DFT results

1. Zr-Nb compound ZrNb5 [Cmmm, No. 65]: HSE06 (remark: doubtful: it includes the strain energy of another functional's geometry) enthalpy of formation 0.07 eV/atom
2. monoclinic Ba2BiO6Ta, +3% biaxial strain in the (100) plane: PBEsol strain energy per atom 22.84 meV/atom, average in-plane normal stress (+ tensile, − compressive) 7.447 GPa